Simulation summary

crystal & space group & system & functional & remark & result \\
\hline
alpha-CsHF2 & - & sulfur incorporated on the fluorine sublattice (S_F), site fraction 1/16 & revPBE+D3(BJ) & - & net spin moment of the cell 1 μB; largest spin moment on one atom 0.978 μB \\
β-Si3N4 & - & gallium incorporated on the silicon sublattice (Ga_Si), site fraction 1/12 & PBEsol & doubtful: the moment doesn't fit the electron count, so bands are partly filled on this k-mesh & net spin moment of the cell 0.729 μB; largest spin moment on one atom 0.138 μB \\
fluorite CaF2 & - & sulfur incorporated on the fluorine sublattice (S_F), site fraction 1/32 & r2SCAN+rVV10 & - & net spin moment of the cell 1 μB; largest spin moment on one atom 0.603 μB \\
GeSi2N4 & P21/m & In substituting for Ge, 1 in 4 & PBE & doubtful: the moment doesn't fit the electron count, so bands are partly filled on this k-mesh & net spin moment of the cell 0.733 μB; largest spin moment on one atom 0.220 μB \\
delafossite CuInO2 & R-3m & nickel incorporated on the copper sublattice (Ni_Cu), site fraction 1/7 & PBEsol & - & net spin moment of the cell 1.074 μB; largest spin moment on one atom 0.923 μB \\
double perovskite Cs2NaLaCl6 & - & calcium incorporated on the sodium sublattice (Ca_Na), site fraction 1/4 & PBEsol & doubtful: the moment doesn't fit the electron count, so bands are partly filled on this k-mesh & net spin moment of the cell 0.565 μB; largest spin moment on one atom 0.080 μB \\
rhombohedral AlF3 & - & neutral fluorine vacancy (V_F), simulation box of 32 atoms & r2SCAN & - & net spin moment of the cell 1 μB; largest spin moment on one atom 0.079 μB \\
tetragonal KCuO & I4/mmm & neutral copper vacancy (V_Cu), simulation box of 36 atoms & PBEsol & - & net spin moment of the cell 0.998 μB; largest spin moment on one atom 0.169 μB \\
trigonal In3Ga3PAs5 & P3m1 & carbon incorporated on the arsenic sublattice (C_As) (site 2 of 5), 20% C substitution & PBE+D3(BJ) & doubtful & net spin moment of the cell 0.015 μB; largest spin moment on one atom 0.006 μB \\
Ti2Si3C5 & P3m1 & neutral Si vacancy (site 1 of 3), 30-atom cell & PBE & doubtful: the moment doesn't fit the electron count, so bands are partly filled on this k-mesh & net spin moment of the cell 0.880 μB; largest spin moment on one atom 0.174 μB \\
tetragonal CdO & P42/mnm & nitrogen incorporated on the oxygen sublattice (N_O), site fraction 1/16 & PBEsol+D3 & - & net spin moment of the cell 1.074 μB; largest spin moment on one atom 0.574 μB \\
GaAlPAs & R3m & neutral P interstitial, 28-atom cell & optB86b-vdW & - & net spin moment of the cell 0.901 μB; largest spin moment on one atom 0.162 μB \\
RuCo3Si4 & R3 & Al substituting for Si (next to 6 Co, 1 Ru and 6 Si), 6.25% Al & PBE & - & net spin moment of the cell 4.9 μB; largest spin moment on one atom 0.412 μB \\
HfSi2N4 & Pm & neutral N vacancy (site 8 of 8), 28-atom cell & PBE & doubtful & net spin moment of the cell 0.500 μB; largest spin moment on one atom 0.132 μB \\
tetragonal Hf3ZrO8 & P-42m & indium incorporated on the zirconium sublattice (In_Zr), site fraction 1/4 & LDA & doubtful & net spin moment of the cell 0.001 μB; largest spin moment on one atom 0.000 μB \\
tetragonal SrCa2F6 & I4/mmm & neutral strontium vacancy (V_Sr), simulation box of 36 atoms & r2SCAN & - & net spin moment of the cell 2 μB; largest spin moment on one atom 0.206 μB \\
monoclinic Cd5ZnS5Se & P2 & arsenic incorporated on the sulfur sublattice (As_S) (site 2 of 3), site fraction 1/10 & PBE+D3(BJ) & doubtful & net spin moment of the cell 0.333 μB; largest spin moment on one atom 0.202 μB \\
trigonal SnGe7 & P3m1 & indium incorporated on the tin sublattice (In_Sn), site fraction 1/4 & PBEsol & doubtful & net spin moment of the cell 0.183 μB; largest spin moment on one atom 0.010 μB \\
trigonal MgZn2Te3 & P3m1 & neutral zinc vacancy (V_Zn) (site 4 of 4), simulation box of 36 atoms & r2SCAN & doubtful: the moment doesn't fit the electron count, so bands are partly filled on this k-mesh & net spin moment of the cell 1.401 μB; largest spin moment on one atom 0.184 μB \\
rhombohedral Li2ZrTeO6 & R3 & lead incorporated on the lithium sublattice (Pb_Li) (site 2 of 2), 25% Pb substitution & PBE & doubtful & net spin moment of the cell 0.416 μB; largest spin moment on one atom 0.078 μB \\
MoS2 & - & indium incorporated on the molybdenum sublattice (In_Mo) in a sheet, site fraction 1/12 & HSE06 & doubtful & net spin moment of the cell 3 μB \\
Na2CdSiO4 & C2221 & Ga substituting for Si, 1 in 4 & SCAN & - & net spin moment of the cell 1 μB; largest spin moment on one atom 0.156 μB \\
orthorhombic HfSn3O8 & Cmmm & bismuth incorporated on the tin sublattice (Bi_Sn) (site 1 of 2), site fraction 1/6 & PBE & doubtful & net spin moment of the cell 0.250 μB; largest spin moment on one atom 0.049 μB \\
trigonal MoSSe & P-3m1 & neutral selenium vacancy (V_Se), simulation box of 24 atoms & SCAN & - & net spin moment of the cell 0.000 μB; largest spin moment on one atom 0.000 μB \\
Hf2TiS6 & P-3m1 & In substituting for Hf, 12.5% In & HSE06 & doubtful & net spin moment of the cell 0.500 μB; largest spin moment on one atom 0.052 μB \\
monoclinic Al2B3N5 & Cm & neutral aluminum vacancy (V_Al) (site 2 of 2), simulation box of 30 atoms & PBEsol & - & net spin moment of the cell 1.067 μB; largest spin moment on one atom 0.325 μB \\
orthorhombic RbCl & Cmmm & barium incorporated on the rubidium sublattice (Ba_Rb), 25% Ba-doped, under -1.2% (110) epitaxial strain & PBEsol+D3(BJ) & doubtful & net spin moment of the cell 0.313 μB; largest spin moment on one atom 0.241 μB \\
delafossite YCuO2 & R-3m & zinc incorporated on the copper sublattice (Zn_Cu), site fraction 1/7 & LDA+U & doubtful & net spin moment of the cell 0.477 μB; largest spin moment on one atom 0.128 μB \\
trigonal Ta2Nb3VN6 & P3m1 & oxygen incorporated on the nitrogen sublattice (O_N) (site 6 of 6), 16.7% O substitution & PBEsol & doubtful: the moment doesn't fit the electron count, so bands are partly filled on this k-mesh & net spin moment of the cell 0.756 μB; largest spin moment on one atom 0.652 μB \\
hexagonal SnC & P63mc & neutral tin vacancy (V_Sn) (site 2 of 2), simulation box of 32 atoms & revPBE+D3(BJ) & doubtful & net spin moment of the cell 0.013 μB \\
GeSSe & - & neutral sulfur vacancy (V_S) in a sheet, simulation box of 36 atoms & PBE+D3(BJ) & - & net spin moment of the cell 0.000 μB; largest spin moment on one atom 0.000 μB \\
orthorhombic Rb2MnS2 & Ibam & neutral hydrogen interstitial (H_i), simulation box of 30 atoms & PBE & not the ground state & net spin moment of the cell 29 μB; largest spin moment on one atom 4.072 μB \\